DFT results

[r2SCAN] monoclinic Hf₂Mo₂C₃ (hafnium molybdenum carbide) [C2/m]: surface formation energy of the most favourable termination of the easiest face at the C-rich extreme = 1.96 J m⁻², C-rich-limit work function ϕ of the energetically favoured termination of the easiest-to-form face = 3.77 eV
[r2SCAN] orthorhombic HfNb₃C (hafnium niobium carbide) [Pnma]: surface formation energy of the most favourable termination of the easiest face at the C-rich extreme = 2.18 J m⁻², C-rich-limit work function ϕ of the energetically favoured termination of the easiest-to-form face = 4.05 eV